Calculations on a Nᵢ-Sc_Ga pair in wurtzite GaN [P6₃mc, hexagonal] (charge +2, Cs symmetry, local vibrational mode: the 3rd highest of 3, in a phonon gap) with r²SCAN (remark: its lab check passed, but had no case like this) yield an isotopic shift in harmonic frequency on replacing the defect's ¹⁴N with ¹⁵N of -4.9 cm⁻¹ and a Δω_harm (¹⁴N → ¹⁵N, one N at 1.18 Å from the defect N) of -5.3 cm⁻¹.